Calculated properties

When cadmium replacing silver (Cd_Ag) (site 1 of 2) in AgCrTiS4 in #10 (1 in every 4 substituted) is calculated with MACE-MPA-0 (machine-learned potential), the energy of substitution is -0.56 eV.
We ran PBEsol on the (110) Pd5Cu4 surface in #139 (t_film = 11.4 Å) and found that its density of states N(E) averaged over approximately EF ± 0.2 eV is 0.840 states/eV per atom.
When the (100) surface of CaScTaIr2 in I-4m2 (4.3 Å film) is calculated with r2SCAN+rVV10, the density of states N(E) averaged over approximately EF ± 0.2 eV is 0.974 states/eV per atom.
When phosphorus replacing tellurium (P_Te) (next to 5 Mn) in Mn3AlTe6 in #1 (1 in every 18 substituted) is calculated with r2SCAN, the density of states N(E) averaged over approximately EF ± 0.4 eV is 0.418 states/eV per atom, the spin polarization near EF is 35.80 %, the total magnetic moment per cell is 31.63 μ_B and the maximum spin magnetic moment on a single atom is 3.896 μ_B.
We ran r2SCAN on Nb5V in #12 and found that its density of states N(E) averaged over approximately EF ± 0.2 eV is 1.490 states/eV per atom.
When a neutral vacancy on the magnesium sublattice (V_Mg) in MgZrGa6 in #123 (periodic cell with 32 atoms) is calculated with PBEsol, the density of states N(E) averaged over approximately EF ± 0.4 eV is 0.376 states/eV per atom.
We ran r2SCAN on iridium replacing tungsten (Ir_W) in Ba3W2O9 in #167 (1 in every 4 substituted) (remark: doubtful: differences from other cells or methods may come from unequal k-meshes, smearings or other settings) and found that its maximum spin magnetic moment on a single atom is 1.192 μ_B.
When the (001) NbGe surface in #198 (t_film = 15.3 Å) is calculated with r2SCAN+SOC, the surface formation energy is 1.78 J/m^2.
When potassium replacing barium (K_Ba) in BaCa3Ir in #166 (1 in every 7 substituted) is calculated with r2SCAN, the energy of substitution is 0.27 eV.
When the (100) surface of InMnF3 in Ama2 (6.1 Å film) is calculated with PBEsol+DMFT (remark: not the ground state), the max. long-lived d moment (PM state) is 4.903 μ_B and the largest instantaneous d-electron local moment is 4.913 μ_B.
We ran PBEsol+DMFT on the (001) Pd8CuSi2 surface in #71 (t_film = 11.4 Å) and found that its max. long-lived d moment (PM state) is 0.017 μ_B, its largest instantaneous d-electron local moment is 0.706 μ_B and its quasi-particle mass in units of the bare band mass is 1.026.
When Bi substituting for Te (next to 3 Hf) in a sheet of Hf2TiSe2Te4 (1 in 12) is calculated with HSE06 (remark: doubtful: it includes the strain energy of another functional's geometry), the energy of substitution is 1.96 eV.